Computed values

- ScTe5 (Cm): r²SCAN+rVV10 C46 1.9 GPa
- ScCdSn (Cmmm): DFT-r2SCAN calculated bandgap 0.00 eV